Calculated properties

Mn$_2$Co$_4$GeSi (space group No. 123) was studied in r2SCAN meta-GGA, where its volume equals 11.2 Å³/atom.

Within r2SCAN+rVV10, Sn2VO3(BO3) (space group P21) is found to have a volume of 15.9 Å³/atom.